Formula; Case; Functional; Result
wurtzite AlN; Y_Al–Ga_Al pair, q = +1, S = 1/2, approximately C1 symmetry; r²SCAN on HSE06 geometries; "net spin on all the Al atoms 0.00 electrons; net spin on all the Ga atoms -0.01 electrons; net spin on all the N atoms 0.95 electrons; net spin on all the Y atoms 0.05 electrons"
corundum (Al₂O₃); Ir_Al defect, q = +1, S = 1/2, approximately C3 symmetry; DD-PBE0 on HSE06 geometries; "net spin on all the Al atoms 0.01 electrons; net spin on all the Ir atoms 0.74 electrons; net spin on all the O atoms 0.25 electrons"